Calculated properties

monoclinic Au6 In1 Mn1 (C2/m, monoclinic) | r2SCAN | states at the Fermi level per eV per atom of its element (Mn 3d) 0.30 | states at the Fermi level per eV per atom of its element (Au 5d) 0.082 | states at the Fermi level per eV per atom of its element (In 5s) 0.15 | states at the Fermi level per eV per atom of its element (In 5p) 0.43
orthorhombic Ba2 Ni3 O7 Y1 (Pmmm, orthorhombic) | r2SCAN+U | volume 13.3 Å³ per atom
triclinic Fe1 O8 Pu1 Tl2 (P-1, triclinic) | r2SCAN | electron density of states mass 0.39 m_e | effective density of conduction states at 300 K 6e+18 per cm³ | distance to the next conduction band of its spin 0.80 eV | distance to the conduction bottom of the other spin 0.54 eV | hole mass 4.4 m_e | hole density of states mass 4.8 m_e
rhombohedral Cd1 Hg4 Li2 Mg1 (R-3m, rhombohedral) | r2SCAN | energy of formation -0.26 eV per atom